First-principles data

When a (100)-oriented surface of nickel gallium silicide (Ni5Ga2Si) (I4/mmm) (3.6 Å film) is calculated with r2SCAN+rVV10 (remark: doubtful: it includes the strain energy of another functional's geometry), the surface energy per unit area is 2.03 J m-2.